First-principles data

With HSE06, we obtain for LuScS$_2$F$_2$ (space group Imma) a mean Lu–neighbor distance (4 nearest neighbors) of 2.363 Å.